Calculated properties

formula, symmetry, theory, result
Cr4GeSiC2, P-6m2, r²SCAN, permittivity at 633 nm (ε1) 4.0; permittivity at 633 nm (ε2) 20
C₇H₄IN, "P2₁/c, monoclinic", r2SCAN+rVV10 shifted to the HSE06 gap, onset of direct absorption at 1 per μm 4.00 eV; computed onset above band gap 0.06 eV; onset of direct absorption at 10 per μm 4.55 eV; direct absorption at 589 nm 0.00 per μm; efficiency of an ideal solar cell 0.5 μm thick by direct absorption 0.0 %
C₁₆H₁₆N₂O₂S, "P1̄, triclinic", r2SCAN+rVV10 shifted to the HSE06 gap, onset of direct absorption at 1 per μm 3.36 eV; computed onset above band gap 0.16 eV; onset of direct absorption at 10 per μm 3.37 eV; direct absorption at 589 nm 0.00 per μm; efficiency of an ideal solar cell 0.5 μm thick by direct absorption 1.8 %
YNiZnSi₂, "I4̄m2, tetragonal", r²SCAN, energy of formation -0.68 eV/atom